DFT results

Crystal & Case & Method & Remark & net Ru loading per cycle at T = 400 °C [atoms/nm²] \\
\hline
two-step thermal ALD cycle for Ru on Ru(0001) (Ru(cymene)(chd) followed by HCOOH) & doses: 10 Pa for 2 s then 100 Pa for 10 s, with 5 s purges, chd: 1,3-cyclohexadiene, cymene: p-cymene & a mean-field microkinetic model on rev-vdW-DF2 (worse than guessing on published processes) & this model missed its lab check; the model has no sink for the precursor's carbon, so any that stays limits growth; self-limited growth & 1.2 \\